Computed values

[GGA-PBEsol] Sr5N2S2 (0 1 0) (C2/m), 9.7 Å film: calculated VBM–CBM gap = 0.74 eV
[HSE] La6IrCo (P-1): calculated VBM–CBM gap = 0.00 eV
[MN12-SX] LaScO2S (Cmcm): calculated VBM–CBM gap = 3.56 eV
[vdW-DF2] Y4RuCu2Zn (11-20) (R-3m), 12.2 Å film: calculated VBM–CBM gap = 0.00 eV
[HSE] Pt5PdCu6 (0 0 1) (P2/m), 13.0 Å film: calculated VBM–CBM gap = 0.00 eV
[HSE] V3B3C (0 0 1) (Cmcm), 5.9 Å film: calculated VBM–CBM gap = 0.00 eV
[HSE] BaCaPt (1 0 0) (P4/nmm), 9.4 Å film: calculated VBM–CBM gap = 0.00 eV
[HSE] Pt3Au2Cu4 (1 0 0) (C2/m), 8.0 Å film: calculated VBM–CBM gap = 0.00 eV